crystal	system	method	remark	result
gas-phase dissociation InMe(nPr)⁺ → In(nPr) + CH3⁺	-	ωB97M-V//ωB97X-D3(BJ)	not checked against measurements	dissociation energy D_0 5.26 eV
α-cristobalite SiO2(101) with 4.9 single silanols per nm²	band of the skeletal bend at CH bonded to two C and Ru (mixed with the bend of CH bonded to two C and Ru; skeletal bend at Ru bonded to five C and two O; the higher in wavenumber of 2 such; one mode per cell) at the reacting site after the step O-H* + RuCp2 → O-Ru(C5H5)* + CpH, 1.6 nm² cell	PBEsol	not checked against measurements; the product may have lower forms	integrated IR absorption intensity per cell, polarised along the surface normal 2.4 km/mol
TiN(100) (clean surface)	reaction Ru(chd)(CO)3 → C9H7O3Ru* + H* (by C-H scission, with the H going to the surface's N; Ru(chd)(CO)3 = tricarbonyl(1,3-cyclohexadiene)ruthenium), in-plane cell area 1.16 nm², pressure of the gas 10 Pa	transition-state theory on r2SCAN+rVV10	this method missed its lab check on sticking probabilities; the product can fall back, so it assumes a further step that takes 1 s; with estimated vibrations	log10(r_net / s⁻¹) per site at 150 °C, competing reactions neglected -11.5; log10(r_net / s⁻¹) per site at 250 °C, competing reactions neglected -10.3; log10(r_net / s⁻¹) per site at 350 °C, competing reactions neglected -11.0; log10(r_net / s⁻¹) per site at 450 °C, competing reactions neglected -11.6
single F-for-O substitution in a low-density model of amorphous InGaZnO4 at 4.75 g/cm³	O site, d(O–Zn) = 1.95, 2.00, 2.05 Å and d(O–In) = 2.06 Å in the defect-free cell	r2SCAN	a learned potential made the glass; not checked against measurements; one site in one model; in a larger cell the conduction band may take its electrons	transition level (-/+) below E_c -1.13 eV
Si–N bond scission by NH4⁺/HF2⁻ in water for the Si(OH)3-NH2 cluster model of silicon nitride	explicit solvation by 3 extra waters, 1 molar etchant in preassociated form, associative channel	ωB97M-V/SMD//B3LYP-D4	this method missed its lab check	ΔG of the reactant complex vs. separated reactants (25 °C) 5.3 kJ mol⁻¹; activation free energy from the separated reactants to the first transition state (Si–F bond formation) at 25 °C 20.4 kJ mol⁻¹; Gibbs free energy of the intermediate (adduct) relative to the separated reactants at 25 °C -33.9 kJ mol⁻¹; relative free energy of TS2 at 25 °C (Si-N cleavage, separated reactants taken as zero) -16.8 kJ mol⁻¹; ΔG(separated reactants → product complex) at 25 °C -40.8 kJ mol⁻¹
the reaction CH3CHCH2* → CH3CHCH* + H* on Rh(211)	-	RPBE//rev-vdW-DF2	-	intrinsic activation energy of the surface step, from the adsorbed reactant 0.40 eV; saddle-point energy with respect to the gaseous reactant -0.37 eV
Ge(100)-(2×1), with one OH and one H on each dimer, and every OH on the same side of the row	reaction O-H* + SiH2(NEt2)2 → O-SiH2(NEt2)* + HNEt2 (first ligand exchange), 1.28 nm² cell	RPBE//r2SCAN+rVV10	r2SCAN+rVV10 missed its lab check on barriers; crowded by its periodic images	ΔE‡ (from the adsorbed state) 0.53 eV; apparent activation energy (TS relative to the separated reactants) 1.02 eV; reverse barrier from the adsorbed products 1.11 eV; overall activation energy, largest rise from any state to a later one, with desorption included 1.02 eV
Ga2O3 (amorphous)	O atom (bonded to 3 Ga at 1.86 to 1.94 Å) (the 2nd highest in coupling of 3 such), quenched structure 2, no defects	r2SCAN with semicore states	such values missed their lab check; a learned potential made the glass	C_Q(¹⁷O) 5.77 MHz
amorphous oxide with a metal composition of In:Ga:Zn = 4:2:3	In atom (bonded to 6 O; 3.51 Å from the defect) at an O vacancy holding one H (charge +1; as H on metal; the missing O was bonded to 1 In, 1 Ga and 2 Zn; nearest metals Zn at 1.8 Å, Zn at 2.1 Å, In at 2.5 Å, Ga at 2.9 Å and Zn at 3.4 Å)	r2SCAN	such values missed their lab check, which had only other elements; a learned potential made the glass	indium-115 quadrupolar coupling C_Q 170 MHz; η_Q 0.56
an adatom of Cl on free-standing monolayer 1T-SnS2	-	rev-vdW-DF2	not checked against measurements	defect formation energy in the neutral charge state, with the chemical potential set by Cl2 gas 0.45 eV
AlN(10-10), with one OH on each top Al and one H on each top N, after replacing 4.3 OH per nm² by Cl	reaction OH(surface) + 1/2 Cl2(g) → Cl(surface) + 1/2 O2(g) + 1/2 H2(g), 0.93 nm² cell	HSE06//r2SCAN+rVV10	not checked against measurements; the starting surface has a lower form	mean differential reaction energy over the range from zero to this coverage 1.54 eV
ZrO2 (polar orthorhombic Pca2₁) doped with Sr on 3.12% of the cation sublattice and charge-balanced by vacancies on 1.56% of O sites	Zr31SrO63 SQS (one configuration), (111) film strained biaxially by +3%, collective polarization reversal with role reversal of polar and spacer layers	PBEsol	the same calculation in r2SCAN+rVV10 missed its lab check; real films switch at far lower fields	intrinsic E_c from the steepest slope of the path (forward) 5.8 MV/cm; E_c (intrinsic, max. path slope, backward) 4.5 MV/cm